Computed values

## bare cubic TaN(100), distorted, surface Ta atom (bonded to 4 N, and to P of the adsorbate; 0.7 Å below the adsorbate-free surface's top heavy atom; one of 2 alike) beside reacted PCl3 (split into P (on N and Ta) and 3 × Cl (on Ta)), coverage 0.65 per nm²
r2SCAN+rVV10 results
remark: the thin slab distorts; the surface is metastable, as it has a lower form; other products may be lower
smallest bonded Ta–N distance: 2.18 Å
largest bond length d(Ta–N): 2.26 Å
Ta–P(ads) bond length: 2.49 Å